Computed values

Within derived from G0W0@r2SCAN (with r2SCAN's spin-orbit coupling added), Na$_5$MgSnSb in R3m is found to have a calculated absolute offset from 0.8 eV of the G₀W₀ energy gap E$_g$ including spin-orbit interaction of 0.29 eV.

Within derived from G0W0@r2SCAN (with r2SCAN's spin-orbit coupling added), Zr$_2$Se$_3$S in R$\bar{3}$m is found to have a calculated absolute offset from 0.8 eV of the G₀W₀ energy gap E$_g$ including spin-orbit interaction of 0.09 eV.